Within r2SCAN, Li$_2$SrSiO$_4$(101) surface in I$\bar{4}$2m is found to have a surface energy per unit area of 1.13 J/m^2.
SrSn$_2$Bi(01$\bar{1}$2) surface in R$\bar{3}$m was studied in r2SCAN+rVV10, where its surface energy per unit area equals 0.57 J/m^2.
The (21-30) surface of Cu3Sc2InO6 in P63/mcm was studied in r2SCAN, where its surface energy per unit area equals 1.01 J/m^2.
Tl$_2$WO$_4$(111) surface in P2$_1$2$_1$2$_1$ was studied in r2SCAN+rVV10, where its surface energy per unit area equals 0.36 J/m^2.